DFT results

With the study of adsorption in BEEF-vdW (on RPBE's structures), we obtain for the (1 2 1) surface of tetragonal MnAu₄ (space group No. 87) a standard deviation of the nitrogen adsorption energy over the BEEF-vdW ensemble of 0.35 eV.

With r2SCAN, we obtain for alpha′-Ga₂S₃ (space group No. 9) an electron effective mass in the lightest direction of 0.23 m0, a maximum directional electron effective mass of 0.36 m0, a vertical energy gap from the conduction band edge to the next band up of 0.51 eV, a minimum interband spacing to the next-higher band over near-edge electron states of 0.44 eV, an energy separation between the CBM and the opposite-spin conduction band edge of 0.00 eV and a m_h* along the lightest direction of 0.62 m0.

With r2SCAN+rVV10, we obtain for the (1 1 0) surface of tetragonal Sc₂Au₂Sn (space group No. 127) a specific surface energy of 1.48 J/m2.

With r2SCAN, we obtain for the (0 0 1) surface of monoclinic ZrTi₂O₆ (space group No. 12) a specific surface energy of 1.06 J/m2.

Calculations on the (0 2 1) surface of orthorhombic La₂Pd₄Al₃ (space group No. 64) with PBEsol yield a work function Φ of 3.21 eV.

Calculations on monoclinic ScNi₃As₂ (space group No. 12) with LDA yield a net magnetic moment μ of 0.00 μB per atom.

Calculations on LaBiOSe2 (space group P4/nmm) with HSE06 yield a calculated smallest direct band-gap energy E_g,dir of 1.02 eV and a calculated energy gap including spin-orbit interaction of 0.44 eV.

Calculations on the (0 1 1̄) surface of triclinic Bi₈In₃Nb₄MoO₂₈ (space group No. 1) with r2SCAN yield a specific surface energy of 0.75 J/m2.